{"compound": "Rb2Si4O9", "space_group": "P63/m", "system": "(10-10) surface", "method": "r²SCAN", "VBM depth below vacuum [eV]": 5.81}
{"compound": "tetragonal RhMg4LiF12", "space_group": "No. 109", "system": "(100) slab", "method": "r²SCAN", "VBM depth below vacuum [eV]": 8.16}
{"compound": "monoclinic ZrAgYF8", "space_group": "No. 15", "system": "(110) slab", "method": "r²SCAN", "VBM depth below vacuum [eV]": 7.39}
{"compound": "ScAlO3", "space_group": "P63/mmc", "system": "(10-10) surface", "method": "r²SCAN", "VBM depth below vacuum [eV]": 5.81}
{"compound": "tetragonal vanadium(IV) oxide", "space_group": "No. 129", "system": "(001) slab", "method": "r²SCAN", "VBM depth below vacuum [eV]": 7.00}
{"compound": "AuScSe2", "space_group": "R-3m", "system": "(01-12) surface", "method": "r²SCAN+rVV10", "VBM depth below vacuum [eV]": 5.64}
{"compound": "tetragonal Al3InN4", "space_group": "No. 121", "system": "(102) slab", "method": "r²SCAN", "VBM depth below vacuum [eV]": 5.52}
{"compound": "monoclinic RuSc3Br4", "space_group": "No. 11", "system": "(100) slab", "method": "r²SCAN+rVV10", "VBM depth below vacuum [eV]": 4.86}
{"compound": "Zn2BeS3", "space_group": "Cc", "system": "(010) surface", "method": "r²SCAN+rVV10", "VBM depth below vacuum [eV]": 6.50}
{"compound": "Sr2CaO3", "space_group": "P-3m1", "system": "(01-12) surface", "method": "r²SCAN+rVV10", "VBM depth below vacuum [eV]": 3.89}
{"compound": "monoclinic LHO", "space_group": "No. 4", "system": "(001) slab", "method": "r²SCAN", "VBM depth below vacuum [eV]": 5.75}
{"compound": "orthorhombic SnAlCuLiRbS5", "space_group": "No. 17", "system": "(100) slab", "method": "r²SCAN", "VBM depth below vacuum [eV]": 2.02}
{"compound": "monoclinic Ti5Sr4O14", "space_group": "No. 12", "system": "(100) slab", "method": "r²SCAN+U", "VBM depth below vacuum [eV]": 5.46}
{"compound": "SrZnO2", "space_group": "Pnma", "system": "(101) surface", "method": "r²SCAN+rVV10", "VBM depth below vacuum [eV]": 4.27}
{"compound": "Mg4TiN4", "space_group": "Cmcm", "system": "(110) surface", "method": "r²SCAN", "VBM depth below vacuum [eV]": 3.55}
{"compound": "hexagonal TbCsS2", "space_group": "No. 194", "system": "(0001) slab", "method": "r²SCAN+rVV10", "remark": "4f levels left out", "VBM depth below vacuum [eV]": 1.97}
{"compound": "orthorhombic YFO", "system": "(121) slab", "method": "r²SCAN+U", "VBM depth below vacuum [eV]": 6.02}
{"compound": "monoclinic Ca2ZnAlO7P", "space_group": "No. 4", "system": "(101) slab", "method": "r²SCAN", "VBM depth below vacuum [eV]": 5.23}
{"compound": "hexagonal SnTiBa3S7", "space_group": "No. 173", "system": "(11-20) slab", "method": "r²SCAN", "VBM depth below vacuum [eV]": 3.79}
{"compound": "monoclinic Al3LaCaO7", "space_group": "No. 4", "system": "(10-1) slab", "method": "r²SCAN", "VBM depth below vacuum [eV]": 6.20}
{"compound": "La4Si4O13", "space_group": "P-1", "system": "(100) surface", "method": "r²SCAN", "VBM depth below vacuum [eV]": 5.37}
{"compound": "trigonal Nb6Al2O11", "space_group": "No. 164", "system": "(0001) slab", "method": "r²SCAN", "VBM depth below vacuum [eV]": 4.03}
{"compound": "tetragonal SnAl2BeN4", "space_group": "No. 121", "system": "(102) slab", "method": "r²SCAN", "VBM depth below vacuum [eV]": 5.16}
{"compound": "cubic TaAlPbBaO6", "space_group": "No. 216", "system": "(110) slab", "method": "r²SCAN", "VBM depth below vacuum [eV]": 6.40}